Simulation summary

1. FeCo2PtNi4 in P4mm, neutral Fe-on-Co antisite, 32-atom cell: GGA-PBEsol electronic DOS in a window of about ±0.4 eV centered on the Fermi energy 1.084 states/eV per atom, spin polarisation in the vicinity of the Fermi level -45.15 %, total spin magnetic moment of the cell 36.53 Bohr magnetons, maximum local spin moment 2.742 Bohr magnetons
2. Ti2CuSn in P4/mmm: SOGGA11 electronic DOS in a window of about ±0.4 eV centered on the Fermi energy 1.039 states/eV per atom
3. tetragonal BaIn6AlGa in No. 99: r²SCAN electronic DOS in a window of about ±0.4 eV centered on the Fermi energy 0.460 states/eV per atom, highest Γ-point phonon frequency of the simulation cell 252.0 1/cm
4. tetragonal TlCuF3 in No. 140, neutral thallium-site vacancy, supercell of 30 atoms: GGA-PBEsol (remark: doubtful: the average over energy may be far from the value at the Fermi level itself, and can even change the other way) electronic DOS in a window of about ±0.4 eV centered on the Fermi energy 0.397 states/eV per atom
5. monoclinic HfSi2 in No. 15, substitutional gallium on the hafnium site, 1 in every 10 substituted: HSE electronic DOS in a window of about ±0.4 eV centered on the Fermi energy 0.221 states/eV per atom
6. PdNi2S4 in I41/amd, neutral Ni vacancy, 28-atom cell: N12 electronic DOS in a window of about ±0.4 eV centered on the Fermi energy 0.615 states/eV per atom
7. Co3Ag2Cu3 in Cm, neutral Co-on-Ag antisite (site 2 of 2), 24-atom cell: GGA-PBEsol electronic DOS in a window of about ±0.4 eV centered on the Fermi energy 1.035 states/eV per atom, spin polarisation in the vicinity of the Fermi level -67.82 %, total spin magnetic moment of the cell 16.92 Bohr magnetons, maximum local spin moment 1.721 Bohr magnetons
8. tetragonal ordered ZrPdCuGa0.5Al0.5 in No. 115: TM electronic DOS in a window of about ±0.4 eV centered on the Fermi energy 0.415 states/eV per atom